[HSE06] Si vacancy with added H near the interface of pseudomorphic Si0.5Ge0.5 on Si(001), Si side of interface 1, d = 3.4 Å (remark: one site in one model; not checked against measurements): binding energy (positive if bound) relative to interstitial H 6.8 Å into the Si (Fermi level at the VBM of Si0.5Ge0.5) = 2.16 eV, binding energy (positive if bound) relative to interstitial H 6.8 Å into the Si (Fermi level at mid-gap of Si0.5Ge0.5) = 2.27 eV, binding energy (positive if bound) relative to interstitial H 6.8 Å into the Si (Fermi level at the CBM of Si0.5Ge0.5) = 1.54 eV